compound  symmetry  theory  result
Bi2InN3  P-3m1  PET-OMat-S (machine-learned potential)  modulus of rigidity (Hill average) 53.32 GPa; Hill Young's modulus E_H 141.6 GPa; stiffness matrix element C11 199.8 GPa; stiffness matrix element C12 106.5 GPa; stiffness matrix element C13 99.49 GPa; stiffness matrix element C33 222.6 GPa
SrCaCu2Sb2  P-3m1  DFT-PBE  calculated VBM–CBM gap 0.00 eV
wurtzite BeSe  P63mc  PBEsol+D3  modulus of rigidity (Hill average) 52.95 GPa; Hill Young's modulus E_H 130.8 GPa; total energy per atom referenced to the zinc-blende (B3) structure 3.78 meV atom⁻¹; Poisson's ratio (Voigt–Reuss–Hill average) 0.235; longitudinal acoustic velocity (polycrystalline average) 5.905 km s⁻¹
InAl2P2Sb  P3m1  GW (G0W0 from PBE)  calculated VBM–CBM gap 1.25 eV